First-principles data

At the DFT-LDA level, MgHfZrPd [P4mm] shows an electronic density of states near the Fermi level (within about 0.2 eV) of 0.546 states/eV per atom and a mean Fermi velocity ⟨v_F⟩ of 4.728 10⁵ m/s.
According to DFT-LDA, Au6BSn2 [No. 225] has an electronic density of states near the Fermi level (within about 0.2 eV) of 0.315 states/eV per atom.
At the GAM level, HfPd2Al intermetallic [No. 194] shows an electronic density of states near the Fermi level (within about 0.2 eV) of 0.588 states/eV per atom.
According to HSE12, Ta3In intermetallic [No. 123] has an electronic density of states near the Fermi level (within about 0.2 eV) of 0.334 states/eV per atom and a mean Fermi velocity ⟨v_F⟩ of 6.242 10⁵ m/s.
At the HSE level, Si5C [No. 156] ((0001) biaxial strain, ε = +0.8%) shows an electronic density of states near the Fermi level (within about 0.2 eV) of 0.015 states/eV per atom, a ΔE vs. the undeformed cell of 1.586 meV per atom and a half-trace of the in-plane stress tensor (compression negative) of 1.873 GPa.
According to vdW-DF-cx, the lanthanum silver copper silicide La2AgCuSi2 [No. 187] has an electronic density of states near the Fermi level (within about 0.2 eV) of 0.395 states/eV per atom.
According to vdW-DF, La3AuN3 [P4/mmm] has an electronic density of states near the Fermi level (within about 0.2 eV) of 0.296 states/eV per atom.
According to r²SCAN, TiAgCu4 [F-43m] has an electronic density of states near the Fermi level (within about 0.2 eV) of 0.656 states/eV per atom, a free-carrier plasma energy averaged over all directions of 3.699 eV and an orientationally averaged ρλ figure of merit of 10.44 10⁻¹⁶ Ω m².
According to DFT-LDA, Ba2NaIn [Fm-3m] has an electronic density of states near the Fermi level (within about 0.2 eV) of 0.955 states/eV per atom and a mean Fermi velocity ⟨v_F⟩ of 2.905 10⁵ m/s.
According to HISS, the zirconium titanium zinc silicide Zr3Ti3Zn2Si [No. 189] has an electronic density of states near the Fermi level (within about 0.2 eV) of 0.732 states/eV per atom.
At the r²SCAN level, the lanthanum lutetium phosphide LaLuP2 [No. 166] shows an electronic density of states near the Fermi level (within about 0.2 eV) of 0.070 states/eV per atom.
At the DFT-LDA level, the yttrium aluminum silicide Y2AlSi2 [No. 71] ((001) biaxial strain, ε = -0.5%) shows an electronic density of states near the Fermi level (within about 0.2 eV) of 0.489 states/eV per atom, a ΔE vs. the undeformed cell of 0.576 meV per atom and a half-trace of the in-plane stress tensor (compression negative) of -0.965 GPa.
According to HSE, ScNb3Zr2 [P-62m] has an electronic density of states near the Fermi level (within about 0.2 eV) of 0.852 states/eV per atom.
At the HSE06+D3(BJ) level, tantalum(IV) sulfide [No. 166] (under uniaxial strain of -2.4% in the [1-100] direction) shows an electronic density of states near the Fermi level (within about 0.2 eV) of 0.373 states/eV per atom, a mean Fermi velocity ⟨v_F⟩ of 6.903 10⁵ m/s, a ΔE vs. the undeformed cell of 6.887 meV per atom and a uniaxial stress (+ tensile, − compressive) of -4.973 GPa.
At the HSEsol level, BaCa4Cd intermetallic [No. 123] shows an electronic density of states near the Fermi level (within about 0.2 eV) of 0.926 states/eV per atom, a modulus of rigidity (Hill average) of 9.82 GPa, an aggregate Young's modulus Y (VRH) of 24.99 GPa, a single-crystal elastic constant C11 of 30.58 GPa, a single-crystal elastic constant C12 of 9.91 GPa and a single-crystal elastic constant C13 of 14.99 GPa.
According to OFR2, the tungsten chromium boride WCrB2 [No. 38] has an electronic density of states near the Fermi level (within about 0.2 eV) of 0.539 states/eV per atom and a mean Fermi velocity ⟨v_F⟩ of 4.293 10⁵ m/s.
According to optB86b-vdW, In2GaTe3 [P-3m1] (-1% biaxial strain in the (0001) plane) has an electronic density of states near the Fermi level (within about 0.2 eV) of 0.395 states/eV per atom.
At the SCAN level, ZnLaSn intermetallic [No. 139] (remark: doubtful: the average over energy may be far from the value at the Fermi level itself, and can even change the other way) shows an electronic density of states near the Fermi level (within about 0.2 eV) of 0.433 states/eV per atom.
At the PBEsol+SOC level, the titanium aluminum silicide TiAl2Si [No. 119] (lattice fixed to that of ZrAl2Si) shows an electronic density of states near the Fermi level (within about 0.2 eV) of 0.308 states/eV per atom and a mean Fermi velocity ⟨v_F⟩ of 2.864 10⁵ m/s.
According to GGA-PBEsol, MgCo2Al3 intermetallic [No. 123] (lattice fixed to that of MgRu2Al3) has an electronic density of states near the Fermi level (within about 0.2 eV) of 0.428 states/eV per atom, an electron spin polarization in an energy window around E_F of -0.92 %, a maximum site-projected spin moment of 0.659 μ_B, a free-carrier plasma energy averaged over all directions of 3.911 eV, an in-plane Drude plasma frequency of 4.173 eV and a c-axis Drude plasma frequency of 3.325 eV.
At the HSE12s+SOC level, SnPbGe2Te6 [No. 149] ((0001) biaxial strain, ε = -0.5%) shows an electronic density of states near the Fermi level (within about 0.2 eV) of 0.243 states/eV per atom.
According to GGA-PBEsol, the zirconium molybdenum germanide ZrMo3Ge2 [No. 107] (lattice fixed to that of ZrTi3Ge2) has an electronic density of states near the Fermi level (within about 0.2 eV) of 0.929 states/eV per atom, a free-carrier plasma energy averaged over all directions of 4.364 eV, an in-plane Drude plasma frequency of 4.486 eV, a c-axis Drude plasma frequency of 4.108 eV, an orientationally averaged ρλ figure of merit of 10.24 10⁻¹⁶ Ω m² and a basal-plane ρλ of 9.551 10⁻¹⁶ Ω m².
According to GGA-PBEsol, Pd3Zn intermetallic [No. 221] (remark: doubtful) has an electronic density of states near the Fermi level (within about 0.2 eV) of 0.949 states/eV per atom and a mean Fermi velocity ⟨v_F⟩ of 3.288 10⁵ m/s.
According to rev-vdW-DF2, Zn5AuCu2 intermetallic [No. 139] (lattice fixed to that of Pd5AuCu2) has an electronic density of states near the Fermi level (within about 0.2 eV) of 0.258 states/eV per atom.
At the GGA-PBEsol level, L10 AuCu [P4/mmm] (-0.8% uniaxial strain along [001]) shows an electronic density of states near the Fermi level (within about 0.2 eV) of 0.289 states/eV per atom.
According to MGGAC, LaPtNi [Imma] has an electronic density of states near the Fermi level (within about 0.2 eV) of 0.518 states/eV per atom.
At the vdW-DF-cx level, ZrAgPdAu intermetallic [No. 47] (lattice fixed to that of ZrRhPdAu) shows an electronic density of states near the Fermi level (within about 0.2 eV) of 1.397 states/eV per atom and a mean Fermi velocity ⟨v_F⟩ of 2.243 10⁵ m/s.
At the rVV10 level, silicon monosulfide [No. 36] ((010) biaxial strain, ε = +3%) shows an electronic density of states near the Fermi level (within about 0.2 eV) of 0.041 states/eV per atom, a ΔE vs. the undeformed cell of 14.04 meV per atom and a half-trace of the in-plane stress tensor (compression negative) of 3.200 GPa.
At the r²SCAN level, the cobalt hafnium silicide Co2HfSi2 [No. 139] shows an electronic density of states near the Fermi level (within about 0.2 eV) of 0.423 states/eV per atom.
According to DFT-LDA, the niobium titanium silicide NbTiSi4 [No. 12] has an electronic density of states near the Fermi level (within about 0.2 eV) of 0.499 states/eV per atom.
According to OFR2, SiGe4C [P3m1] (+1.5% uniaxial strain along [1-100]) has an electronic density of states near the Fermi level (within about 0.2 eV) of 0.078 states/eV per atom.
At the HSE level, WSi2C3 [No. 44] ([001] axis strained by +1.5%, remaining dimensions unchanged) shows an electronic density of states near the Fermi level (within about 0.2 eV) of 0.221 states/eV per atom, a ΔE vs. the undeformed cell of 2.844 meV per atom and a uniaxial stress (+ tensile, − compressive) of 5.386 GPa.